First-principles data

AlGa₂P₃(100) slab in Imm2, no. 44, slab thickness = 11.7 Å / HSE06@PBE / electron affinity 3.98 eV
Cd₅S₃Se₂(112̄0) slab in R3m, no. 160, slab thickness = 8.5 Å / PBE+D3(BJ) / electron affinity 4.09 eV
Cr4S3OBr4, sheet / GGA-PBEsol (remark: doubtful) / electron affinity 5.25 eV
wurtzite ZnSe in P63mc, (10-10) surface, 13.8 Å film / GGA-PBEsol / electron affinity 4.05 eV [experimental value: ZnSe (F-43m): electron affinity 4.06 eV]